Simulation summary

the gas-phase ion-pair formation e⁻ + InMe(O2CH) → InMe⁺ + O2CH⁻ + e⁻ was studied in CCSD(T)//ωB97X-D3(BJ) (remark: not checked against measurements), where its thermochemical threshold at 0 K equals 6.93 eV.
Within DFT (r2SCAN), the Si_{Al}-O_{i} complex in corundum (Al2O3) (q = +1) (remark: such values missed their lab check) is found to have a defect-induced change in the 1s binding energy of one oxygen atom 2.5 Å from the center of the defect (initial-state model, relative to the perfect crystal) of 1.32 eV, a defect-induced change in the 1s binding energy of one oxygen atom 2.9 Å from the center of the defect (initial-state model, relative to the perfect crystal) of 0.53 eV, an oxygen 1s initial-state core-level shift (CLS) in binding energy with respect to the pristine crystal, for the one atom with the lower value among 2 inequivalent types 3.0 Å from the center of the defect of 0.23 eV and an initial-state O 1s core-level binding energy shift relative to the pristine crystal for an atom 3.0 Å from the defect center (higher value of 2 inequivalent site types at that distance) of 0.41 eV.
An I atom (bonded to 3 Rh of the surface; one of 3 alike) of reacted SiI4 (split into ISi (on Rh) and 3 × I (on Rh)) on bare Rh(111) (coverage 1.01 per nm²) was studied in r²SCAN on r²SCAN+rVV10 geometries (remark: other products may be lower), where its ground-state QTAIM charge of I equals -0.06 e, its Q_Bader of I (final state, incl. core-hole charge) equals 0.12 e and its Bader electrons gained by the adsorbate upon core-hole creation (overestimates the charge transfer) equals 0.90.
the CH3C(C)C(CH2)CH2 + O → CH3C(C)C(CH)CH2 + OH reaction with all species adsorbed on Ru(10-15) was studied in harmonic transition-state theory on r²SCAN+rVV10//rev-vdW-DF2 (remark: the same calculation in rev-vdW-DF2 missed its lab check on barriers; a much lower path may exist), where its log10(kf/s⁻¹) at 200 °C, per site at unit coverages equals -7.5, its log10(kf/s⁻¹) at 300 °C, per site at unit coverages equals -3.9, its log10(kf/s⁻¹) at 400 °C, per site at unit coverages equals -1.4 and its log10 kb (s⁻¹ per site, unit coverages) at 300 °C equals -0.1.
Within ωB97X-D3(BJ), gaseous MoCl3(PMe3)⁻ (quintet, anion of: trichloro(trimethylphosphine)molybdenum) is found to have a distance from the Mo centre to the nearest ligand Cl atom of 2.410 Å, a longest centre–ligand distance r_max(Mo–Cl) of 2.450 Å, a molybdenum–phosphorus distance of 2.492 Å, a smallest Cl–Mo–Cl valence angle of 95 deg, a maximum Cl-Mo-Cl angle of 169 deg and a smallest Cl–Mo–P valence angle of 82 deg.
Within HSE06 on r²SCAN+rVV10 geometries, La in place of Zr at the 180° domain wall on (100) in polar orthorhombic (Pca21) ZrO2 (with the tetragonal pattern reversed and the polar layers in register, charge -1, defect at (0, 0, 0) of the non-polar parent's cell, one defect per 51 Å² of wall, wall moving with oxygen crossing the cation plane) (remark: not checked against measurements) is found to have a domain-wall motion barrier without the defect, for the same wall area of 0.079 eV.
Within scalar-relativistic ωB97M-V, the isolated neutral Ru–Ag diatomic system (lowest state found, E(AB) − E(A) − E(B)) (remark: not checked against measurements) is found to have a two-body interaction energy at 0.8 Å separation of 566.6 eV, a two-body interaction energy at 0.9 Å separation of 337.4 eV, a two-body interaction energy at 1 Å separation of 208.2 eV, a two-body interaction energy at 1.1 Å separation of 132.2 eV, a two-body interaction energy at 1.2 Å separation of 85.50 eV and a two-body interaction energy at 1.3 Å separation of 55.52 eV.
Within transition-state theory on r²SCAN+rVV10, the reaction O-H* + HfCp2Me2 → O-Hf(C5H5)2Me* + CH4 (HfCp2Me2 = bis(cyclopentadienyl)dimethylhafnium) at a full inhibitor layer of bis(dimethylamino)dimethylsilane (bound by SiMe2(NMe2)2 + H* → SiC4H12N* + C2H7N; 2.1 per nm²), less one molecule per cell, on amorphous SiO2 surface with an OH density of 4.1 nm⁻² (1.45 nm² surface unit cell, gas-phase pressure of 10 Pa) (remark: not checked against measurements; one patch of a glass that a learned potential made; the reference layer relaxed to a lower form; the slab has a lower form; with estimated vibrations) is found to have a log10 of the net rate per site in s⁻¹ at 150 °C, ignoring competing reactions of -2.1, a log10 of the net rate per site in s⁻¹ at 250 °C, ignoring competing reactions of -2.0 and a log10 of the net rate per site in s⁻¹ at 350 °C, ignoring competing reactions of -1.9.
Within LAK ΔSCF on r²SCAN geometries, the metal atom (of those within 4 Å) whose 1s level changes most at interstitial H (charge +1) in amorphous In-Ga oxide (In:Ga = 3:1) (remark: not checked against measurements; a learned potential made the glass; without the cell's charged background, about 0.2 eV higher per unit of positive charge; some sites include a lasting rearrangement of the glass) is found to have a mean In 3d core-level binding-energy shift over 12 In sites (relative to the In mean in the defect-free film) of 0.16 eV, an In 3d CLS (min. of 12 In sites, site BE minus average In BE in the defect-free film) of -0.45 eV, a ΔBE(In 3d) relative to the In mean in the defect-free film (max of 12 In sites) of 0.70 eV, a site-averaged In 3d CLS in 5-fold oxygen coordination (4 sites, site BE minus mean In BE in the defect-free film) of 0.27 eV and a site-averaged In 3d CLS in 6-fold oxygen coordination (7 sites, site BE minus mean In BE in the defect-free film) of 0.13 eV.
Within HSE06 on r²SCAN+rVV10 geometries, an interstitial O at the 180° domain wall on (010) in polar orthorhombic (Pca21) HfO2 (tetragonal motif maintained across the boundary, polar layers not offset, defect with charge -2 at (0, 0, 0.5) in the paraelectric parent cell, 53 Å² of boundary per defect) (remark: not checked against measurements; the defect partly reverses its neighbours; the defect changes its form as the wall passes; uncorrected for its images' field, which can attract the wall) is found to have a magnitude of the defect energy difference between the two domains of 0.000 eV.
A surface Mo atom (bonded to 10 Mo, and to 2 F of the adsorbate; 0.1 Å above the adsorbate-free surface's top heavy atom) beside reacted ClF3 (split into Cl (on Mo) and 3 × F (on Mo)) on bare (110)-oriented molybdenum surface (θ = 0.89 nm⁻²) was studied in r²SCAN on r²SCAN+rVV10 geometries (remark: other products may be lower), where its ground-state QTAIM charge of Mo equals 0.33 e and its Q_Bader of Mo (final state, incl. core-hole charge) equals -0.07 e.
Within rev-vdW-DF2, Si-terminated IrSi(011) with adsorbed cyclo[CH2CH2CH2CH2CH2] (axes b < a < c) is found to have a max. C-C bond length (adsorbate) of 1.55 Å.